With DFT (r2SCAN), we obtain for a HfTa3C2(20-21) slab [P-3m1] an E_surf of 2.47 J m-2.
With revTPSS, we obtain for CaZn2 [Imma] a ΔHf of -0.23 eV per atom. Experimentally, it has a formation enthalpy of -22.5 kcal/mol, or -0.325 eV/atom (298 K).
Calculations on SrI4 [P-1] (temperature: 300) with Boltzmann equation in PET-MAD, on a structure that the potential relaxed and DFT didn't yield an off-diagonal fraction κOD/κL at 300 K (phonon Boltzmann transport, MLFF) of 19.19 %, a MLIP-BTE ratio of four-phonon to total scattering for heat-conducting modes at T = 300 K of 11.0 %, a MFP below which phonons contribute 50% of κ_lat at 300 K (ML potential, BTE) of 10.0 nm, an aa component of the lattice thermal conductivity tensor at 300 K (phonon Boltzmann equation, ML interatomic potential) of 0.51 W/m-K, a MLIP-based phonon thermal conductivity in the b direction at 300 K from Boltzmann transport theory of 0.40 W/m-K and a c-axis phonon thermal conductivity κph at T = 300 K (Boltzmann transport equation, MLFF) of 0.33 W/m-K.
With Boltzmann equation in r2SCAN, we obtain for La2C2Se [C2/c] a relative coherence contribution to the lattice thermal conductivity at 300 K (BTE, r2SCAN) of 3.03 % and a mean relative spectral width of the phonon modes at 300 K from Boltzmann transport theory at the r²SCAN level of 2.15 %.
With DFT (r2SCAN), we obtain for the (010) surface of Tb(CN2)F [Cmcm] an E_surf of 0.63 J m-2.
With strained cells' levels (r2SCAN, without spin-orbit coupling), we obtain for Si2TeSe2 [Cc] a deformation potential constant for holes of 1.6 eV.
With hybrid DFT (HSE06), we obtain for Y3TaO7 [C2221] a calculated electronic band gap of 5.18 eV.
With G0W0 from r2SCAN, we obtain for Y2AsS [R-3m] a τe at 2 eV (G₀W₀) of 6.1 fs, a G0W0 electron inelastic scattering length at 2 eV of 4.2 nm, a G0W0 electron inelastic scattering length at 5 eV of 1.0 nm, a G0W0 quasiparticle lifetime of holes 2 eV below the Fermi level of 26.2 fs and a G0W0 hole inelastic mean free path at 2 eV of 8.4 nm.
With DFT (r2SCAN), we obtain for a TmMn6Al6(031) slab [Imm2] an E_surf of 1.68 J m-2.
With r2SCAN with independent particles and HSE06's gap, where absorption reaches 1 per μm, we obtain for tetragonal LaOF (remark: by direct transitions alone, 0.27 eV above the indirect gap) an E(α = 1 μm⁻¹) of 6.64 eV.
Calculations on the (114) surface of Sr2Pt4As3 [I-4m2] with DFT (r2SCAN) yield an E_surf of 0.74 J m-2.
Calculations on Zr4ON3 [Cmmm] with DFT (r2SCAN) yield an atomic volume of 12.1 Å³ per atom.